DFT results

compound & space group & system & functional & result \\
\hline
SnCaTe2 & R-3m & temperature: 300, carriers: holes, doping: 19 & strained cells' stresses (r²SCAN+rVV10) & P-wave modulus M as provided to AMSET 78 GPa \\
HoTlS2 & R-3m & temperature: 300, carriers: holes, doping: 19 & strained cells' stresses (PBEsol) & P-wave modulus M as provided to AMSET 93 GPa \\
ZnBe2S3 & Cmc21 & - & strained cells' stresses (r²SCAN) & P-wave modulus M as provided to AMSET 164 GPa \\
AlCuSi2As4 & I-4 & temperature: 300, carriers: holes, doping: 18 & DFT-r2SCAN & P-wave modulus M as provided to AMSET 149 GPa \\
Ca3TeBr4 & P-3m1 & temperature: 300, carriers: holes, doping: 19 & strained cells' stresses (r²SCAN+D3) & P-wave modulus M as provided to AMSET 33 GPa \\
Ga2InAsTe3 & Cm & temperature: 300, bands: hse06, carriers: holes, doping: 19 & strained cells' stresses (r²SCAN+rVV10) & P-wave modulus M as provided to AMSET 66 GPa \\
CuNaO2 & C2/m & - & strained cells' stresses (r²SCAN) & P-wave modulus M as provided to AMSET 124 GPa \\
SnBaTe2 & R-3m & temperature: 600, carriers: holes, doping: 19 & DFT-PBEsol & P-wave modulus M as provided to AMSET 65 GPa; longitudinal elastic wave velocity v_l 3.3 km s⁻¹ \\
monoclinic NaSbS2 & C2/c & temperature: 300, bands: hse06, carriers: holes, doping: 19 & strained cells' stresses (r²SCAN) & P-wave modulus M as provided to AMSET 48 GPa \\
AlZn2CuS4 & I-4 & temperature: 300, bands: hse06, carriers: holes, doping: 19 & strained cells' stresses (r²SCAN) & P-wave modulus M as provided to AMSET 133 GPa \\
PtBaPH & P213 & temperature: 300, carriers: holes, doping: 19 & DFT-r2SCAN & P-wave modulus M as provided to AMSET 121 GPa \\
Ho2SeS2 & Immm & - & strained cells' stresses (PBEsol) & P-wave modulus M as provided to AMSET 93 GPa \\
TaSn2AlO6 & R3 & temperature: 300, carriers: holes, doping: 19 & strained cells' stresses (r²SCAN+rVV10) & P-wave modulus M as provided to AMSET 86 GPa \\
MgBi2I2 & R-3m & temperature: 300, bands: hse06, carriers: holes, doping: 19 & strained cells' stresses (r²SCAN+rVV10) & P-wave modulus M as provided to AMSET 30 GPa \\
HfCaBr6 & P-31m & - & strained cells' stresses (r²SCAN+D3) & P-wave modulus M as provided to AMSET 17 GPa \\
AgKCl2 & P4/mmm & temperature: 300, carriers: holes, doping: 19 & strained cells' stresses (r²SCAN+rVV10) & P-wave modulus M as provided to AMSET 44 GPa \\
Be2CuBS4 & Pc & temperature: 300, bands: hse06, carriers: holes, doping: 19 & strained cells' stresses (r²SCAN) & P-wave modulus M as provided to AMSET 198 GPa \\
Y2SiCl2 & R-3m & temperature: 600, bands: hse06, carriers: electrons, doping: 20 & strained cells' stresses (r²SCAN+rVV10) & P-wave modulus M as provided to AMSET 54 GPa \\
NaHSe & R3m & temperature: 300, carriers: holes, doping: 19 & strained cells' stresses (r²SCAN+rVV10) & P-wave modulus M as provided to AMSET 34 GPa \\
β-Si3N4 & P63/m & temperature: 300, bands: hse06, carriers: electrons, doping: 19 & strained cells' stresses (r²SCAN) & P-wave modulus M as provided to AMSET 430 GPa \\
WBe4O7 & F-43m & - & strained cells' stresses (r²SCAN) & P-wave modulus M as provided to AMSET 372 GPa \\